First-principles data

| Formula | Space group | Case | Method | Result | experiment |
|---|---|---|---|---|---|
| BaAgP | P6_3/mmc | - | PBE | ρ 5.78 g/cc; ΔE vs. competing phases -67 meV per atom; cohesive energy per atom 3.40 eV/atom | - |
| Ni3Cu2Be5Ga2 | I4mm | - | r²SCAN | ρ 6.56 g/cc; ΔE vs. competing phases 53 meV per atom; cohesive energy per atom 4.13 eV/atom; DOS at EF 0.32 per eV per atom | - |
| CaGa2O4 | P2/c | - | r²SCAN | ρ 4.88 g/cc; cohesive energy per atom 5.15 eV/atom | - |
| NaLi2YH6 | Fm-3m | - | PBE | ρ 2.47 g/cc; ΔE vs. competing phases 102 meV per atom; cohesive energy per atom 2.56 eV/atom | - |
| Ni2Si | P-62m | spin-unpolarized | r²SCAN | ρ 7.51 g/cc; cohesive energy per atom 5.18 eV/atom; DOS at EF 0.30 per eV per atom | Ni2Si (Pnma): density = 7.4 g/cm³ (300 K) |
| WReSiB | I4_1/amd | - | r²SCAN | ρ 14.33 g/cc; ΔE vs. competing phases 20 meV per atom; cohesive energy per atom 6.94 eV/atom; DOS at EF 0.32 per eV per atom | - |
| Be2(PO4)I | R-3 | - | r²SCAN | ρ 3.17 g/cc; ΔE vs. competing phases 131 meV per atom; cohesive energy per atom 5.17 eV/atom | - |
| Na2ScBr4F | P4/mmm | - | r²SCAN+rVV10 | ρ 3.31 g/cc; cohesive energy per atom 3.86 eV/atom | - |
| Na9Li19Si7O28 | P1 | - | r²SCAN | ρ 2.48 g/cc; ΔE vs. competing phases 49 meV per atom; cohesive energy per atom 4.85 eV/atom | - |
| Na3Al3(PO4)4 | C2/c | - | r²SCAN | ρ 2.86 g/cc; ΔE vs. competing phases -10 meV per atom; cohesive energy per atom 5.56 eV/atom | - |
| CsCl-type TiTc | - | - | PBE | ρ 8.09 g/cc; ΔE vs. competing phases -191 meV per atom; cohesive energy per atom 6.58 eV/atom; DOS at EF 0.83 per eV per atom | - |
| KSr2PdH5 | I4/mcm | - | r²SCAN | ρ 3.74 g/cc; ΔE vs. competing phases 33 meV per atom; cohesive energy per atom 2.77 eV/atom | - |
| Pu2Ni2Sn | P4/mbm | - | r²SCAN | ρ 12.13 g/cc; ΔE vs. competing phases 33 meV per atom; cohesive energy per atom 4.21 eV/atom; DOS at EF 1.31 per eV per atom | - |
| KAs4O6Cl | P6/mmm | - | vdW-DF3-opt2 | ρ 3.68 g/cc; ΔE vs. competing phases -11 meV per atom | - |
| ThTeS | Pnma | - | r²SCAN+rVV10 | ρ 8.25 g/cc; ΔE vs. competing phases -98 meV per atom; cohesive energy per atom 5.95 eV/atom | - |
| BaLuInSe4 | Pnma | - | r²SCAN+rVV10 | ρ 6.50 g/cc; cohesive energy per atom 4.62 eV/atom | - |